Computed values

With r2SCAN with semicore states, we obtain for an O atom (bonded to 2 In, 1 Ga and 1 Zn at 1.91 to 2.60 Å) in amorphous-phase InGaZnO₄ (pristine structure from quench run 7) (remark: such values missed their lab check; a learned potential made the glass) a NQCC C_Q for ¹⁷O of -1.94 MHz.

With r2SCAN+rVV10 on rescaled r2SCAN geometries, we obtain for argon trapped by the nitrogen vacancy in TiN [Fm-3m] (Ar coordinated by 6 Ti and 12 N, vacancy formation energy included, Ar referenced to Ar gas and removed N to elemental N) (remark: not checked against measurements) a heat of solution without zero-point correction of 11.27 eV and an energy of solution corrected for zero-point vibrations using r2SCAN frequencies of 11.32 eV.

With RPBE ΔSCF on r2SCAN+rVV10 geometries, we obtain for a C atom (bonded to 3 H and S) of intact adsorbed MeSO3H on pristine Mo(110) (coverage = 0.89/nm2) (remark: not checked against measurements; at best metastable, as a reacted form is lower; the hole is probably overscreened in this small cell; a charge-transfer final state, so the main line may lie higher) a core-level C 1s binding-energy shift (relative to C bonded to 3 H and S in gaseous MeSO3H, after adding the adsorbate-free surface's work function) of -0.48 eV.

Calculations on an O atom (bonded to 2 Hf at 2.06 to 2.18 Å and 1 W at 2.09 Å; 2.0 Å from the defect's centre; 2.1 Å into the orthorhombic Hf0.5Zr0.5O2 from the electrode's outer plane that the polarization points away from) at an O vacancy (3.9 Å into the orthorhombic Hf0.5Zr0.5O2 from the electrode's outer plane that the polarization points away from) in a stack of orthorhombic Hf0.5Zr0.5O2 between W(001) electrodes with 6.0 more O per nm² with r2SCAN ΔSCF (remark: atoms' shifts narrowly missed their lab check; one small model of the interface; the stack has a lower, rebuilt form; includes a wider rearrangement of the stack) yield a defect-induced shift in the O 1s binding energy of the same atom of 0.40 eV.

With PBE0-D3(BJ), we obtain for the gas-phase reaction AlMe2(tBu) → AlHMe2 + Me2C=CH2 (remark: the same calculation in ωB97M-V missed its lab check) a HTS − H_reactants at 298 K, single step of 117.4 kJ/mol and an entropy change from reactants to transition state at 298 K and 1 bar, one step of -31 J/(mol K).

Calculations on SiGe (F-43m) with N replacing 3.12% of the Ge atoms (7.3×10²⁰ cm⁻³) (ordered alloy, periodic array of neutral dopants, at the undoped r2SCAN lattice, a competing form, site symmetry -43m) with r²SCAN (remark: not checked against measurements) yield a relative energy ΔE with respect to the lowest-energy configuration of site symmetry 3m of 0.32 eV, a mean N nearest-neighbour bond length of 2.048 angstrom and a N displacement from the substitutional site of 0.00 angstrom.

With rev-vdW-DF2//r2SCAN+rVV10, we obtain for the etch step HF(g) → F (on 1 W) + H (on 1 O) (HF splitting its H-F bond, starting over W and O) on unmodified (001) face of monoclinic-phase WO₃ (1.08 nm² supercell) (remark: not checked against measurements) an Ea from the adsorbed state of 0.61 eV, an ETS − E_separated reactants of -0.08 eV and a reverse activation energy of 0.23 eV.

With ωB97M-V/SMD//B3LYP-D4, we obtain for the first intermediate in the aqueous cleavage of the Si-O bond of SiF3-OSiH3 (a cluster model of SiO2) by H2F3⁻ (3 further explicit waters, etchant at 1 mol/L, associative path; at this point: adduct) a Si-O Wiberg bond order (bond to the leaving group) of 0.70, a net atomic charge of the silicon centre from intrinsic atomic orbitals of 2.04 e and a net atomic charge of the leaving O from IAO population analysis of -1.03 e.